First-principles data

Q: What does AM05 give for MgCoB in P4/nmm (remark: doubtful: it includes the strain energy of another functional's geometry)?
A: The heat of formation is -0.25 eV atom⁻¹.

Q: What does PET-OMat-S (machine-learned potential) give for Mo4AlPt3 in Amm2?
A: The shear modulus (VRH average) is 92.34 GPa, the VRH-averaged elastic modulus E is 244.8 GPa, the ν_VRH is 0.326, the longitudinal sound velocity vl (polycrystalline) is 5.150 km/s, the S-wave velocity of the polycrystalline material is 2.619 km/s and the elastic-constant Debye temperature TD is 351.5 K.